DFT results

At the r²SCAN+rVV10 level, Ni_6 cluster on the clean ZrN(100) surface (adsorbed without reacting with the surface) (remark: this method missed its lab check; a much lower form may have been missed; the flat form isn't level) shows an energy of the heaped or upright form less the flat-lying form of 0.83 eV. According to RPBE//r²SCAN+rVV10, the initially bare amorphous InGaZnO4 surface after substitution of 2 Cl for each of 3.4 O atoms per nm² (1.16 nm² supercell) (remark: a rebuilt layer, which a real surface needn't reach; one patch of a glass that a learned potential made) has a vacuum level shift relative to the unmodified surface, referenced to the electrostatic potential deep in the slab of 0.51 eV. According to r²SCAN+rVV10, fluorinated bixbyite In2O3(111), 3.4 bridging F nm⁻², after 1.7 O nm⁻² were each replaced by 2 F (1.78 nm² supercell) has a pre-modification mean Bader charge of surface In that becomes bonded to 1 added F of 1.95 e, an average Bader charge on surface In atoms with 1 added F, after surface modification of 1.98 e, an average length of intact back bonds to F and O before modification, for surface In that bonds to 1 added F of 2.188 angstrom and a bond distance averaged over the intact back bonds from surface In carrying 1 added F to its F and O neighbors, after modification of 2.191 angstrom. According to DFT-r2SCAN, an O atom (neighbours Ga at 1.90 Å (which has 4 O), Zn at 1.98 Å (4 O), In at 2.13 Å (5 O); 1.72 Å from the defect) at an O vacancy (charge +2; the missing O was bonded to 3 In and 1 Ga; nearest metals Ga at 2.2 Å, In at 2.3 Å, In at 2.4 Å, In at 2.5 Å and Zn at 3.2 Å) in amorphous In-Ga-Zn-O (In:Ga:Zn = 3:1:2) (remark: not checked against measurements; a learned potential made the glass; without the cell's charged background, about 0.2 eV higher per unit of positive charge; with the core hole its sign may differ) has an initial-state O 1s core-level shift (CLS) from the mean O binding energy in the defect-free film of 1.05 eV and a change in the atom's initial-state O 1s binding energy on introducing the defect of 0.92 eV. At the rev-vdW-DF2//r²SCAN+rVV10 level, the reaction EtSH → SEt* + H* (by S-H scission; EtSH = ethanethiol) on clean (110) facet of Mo (surface cell area 1.12 nm²) (remark: not checked against measurements) shows a reaction energy from the separated reactants to the adsorbed products of -3.30 eV. At the RPBE//rev-vdW-DF2 level, the reaction Ru(cymene)(chd)(g) + 21 CH3OH(g) → Ru(s) + 21 HCHO(g) + 16 CH4(g) (chd: 1,3-cyclohexadiene, cymene: p-cymene) (remark: this method missed its lab check, putting depositions too far uphill) shows a ΔE_elec of reaction of 4.37 eV, a free energy of reaction, ΔGr, at 200 °C and a partial pressure of 1 bar for each gas of -8.36 eV, a free energy of reaction, ΔGr, at 300 °C and a partial pressure of 1 bar for each gas of -10.44 eV and a free energy of reaction, ΔGr, at 400 °C and a partial pressure of 1 bar for each gas of -12.51 eV. At the optB88-vdW//rev-vdW-DF2 level, the reaction Ti(CH3CH(CH3)OH)(CH3CH(CH3)O)3(NH)* → Ti(CH3CH(CH3)O)3(NH)* + CH3CH(CH3)OH* on N/Ti-terminated TiN(100) (remark: the same calculation in rev-vdW-DF2 missed its lab check) shows an activation energy (Ea) relative to the adsorbed reactant state of 0.42 eV. At the PBEsol (partly with r²SCAN force constants) + T-matrix and Boltzmann transport level, a molybdenum dopant on a carbon site in zinc-blende silicon carbide (RTA at 300 K, 1×10²⁰ cm⁻³ defects in the +2 charge state, Mo displaced from the lattice site on relaxation, without phonon–carrier scattering) (remark: the same calculation in r2SCAN missed its lab check on dopants that give free carriers; the defect's scattering is probably a little low; may not be converged in the phonon mesh; from a small supercell, whose images affect the defect strongly) shows a phonon frequency at 50% cumulative lattice thermal conductivity of 1.8 THz and a phonon mean free path ℓ at which the normalised accumulated κ is 50% of 2400 nm. According to r²SCAN on r²SCAN+rVV10 geometries, intact adsorbed imidazole on amorphous SiO2 with 4.1 Si-CH3 per nm² (coverage 0.69 per nm²) (remark: one small patch, and a learned potential made the glass) has a change in vacuum level on adsorption (after minus before) of 0.26 eV. At the ωB97M-V//r²SCAN+rVV10 level, the reaction Ru(tmm)(CO)3 → Ru(tmm)(CO)2* + CO (Ru(tmm)(CO)3 = tricarbonyl(trimethylenemethane)ruthenium) at a full inhibitor layer of butylphosphonic acid (bound by BuPO3H2 + OH* → PC4H10O3* + H2O; 3.4 per nm²) on amorphous TiO2 with 4.1×10¹⁴ OH/cm² (surface cell area 1.46 nm²) (remark: not checked against measurements; one patch of a glass that a learned potential made) shows a TS energy relative to separated reactants of 1.53 eV, an ETS − EIS, with the adsorbed state as initial state (IS) of 2.33 eV, a reaction energy from the separated reactants to the adsorbed products of 0.89 eV and a ΔE_rxn (separated reactants → separated products) of 1.06 eV. At the r²SCAN + transition-state theory level, oxygen vacancy in amorphous In–Ga–Zn–O (In:Ga:Zn = 3:1:1) (mean value over the sites) (remark: a learned potential made the glass; not checked against measurements) shows a base-10 logarithm of the transition-state-theory rate (per second) for the lowest-barrier vacancy hop, q = +2, 100 °C of 5.7, a base-10 logarithm of the transition-state-theory rate (per second) for the lowest-barrier vacancy hop, q = +2, 250 °C of 7.8 and a base-10 logarithm of the transition-state-theory rate (per second) for the lowest-barrier vacancy hop, q = +2, 400 °C of 9.0. At the RPBE//rev-vdW-DF2 level, the reaction Mo(CH3C(CH2)(CH3)N)((CH3)3CN)* → Mo((CH3)3CN)* + CH3C(CH2)(CH3)N* on Mo/N-terminated β-Mo2N(001) (remark: this method puts whole depositions too far uphill; the program warned about an electronic state) shows a ΔEr (each adsorbed species calculated separately) of 1.27 eV. According to r²SCAN+rVV10, a single molybdenum adatom on Cu(100) whose surface layer is a quarter Pd (remark: this method missed its lab check on metal adatoms; the added element's arrangement is assumed) has an adsorption energy relative to the free atom (negative = bound) of -2.747 eV. According to B2GP-PLYP-D3(BJ)//ωB97X-D3(BJ), the gas-phase dissociation SiHMeCl2 → SiHMeCl + Cl (remark: not checked against measurements) has a bond dissociation energy (BDE) at 0 K of 4.77 eV. According to DFT-r2SCAN, CaRh2Ge2 [I4/mmm] (r2SCAN structure) has a Sharvin conductance per unit area through the (001) plane of 0.481 ×10¹⁵ S/m², a Sharvin conductance per unit area through the (100) plane of 0.367 ×10¹⁵ S/m², a Sharvin conductance per unit area through the (110) plane of 0.367 ×10¹⁵ S/m², a Sharvin conductance per unit area through the (101) plane of 0.391 ×10¹⁵ S/m² and a Sharvin conductance per unit area through the (111) plane of 0.375 ×10¹⁵ S/m². According to transition-state theory on ωB97M(2)//PBE0-D3(BJ), the gas-phase reaction PCl3 + H2O → PCl2(OH) + HCl (remark: not checked against measurements; the barrier from the reactants' complex may be much higher) has a log10 of the pseudo-first-order rate constant in s⁻¹ at 100 Pa of co-reactant and 200 °C of -17.6, a log10 of the pseudo-first-order rate constant in s⁻¹ at 100 Pa of co-reactant and 300 °C of -14.0 and a log10 of the pseudo-first-order rate constant in s⁻¹ at 100 Pa of co-reactant and 400 °C of -11.5.